Computed values

HSE06 hybrid DFT gives Fe2Co2Ge(0001) [R-3m] (4.1 Å thin film) a computed band gap Eg of 0.0 eV. HISS+SOC predicts that half-Heusler TiIrAs [F-43m] has a computed band gap Eg of 1.7 eV. r²SCAN+D3(BJ) gives AuBi2F12 [P-1] a computed band gap Eg of 0.0 eV. DFT-LDA gives CsNaHgF6(11-20) [P312] (8.9 Å thin film) (remark: doubtful: the gap is so narrow that the bands may be crossed or inverted) a computed band gap Eg of 0.1 eV.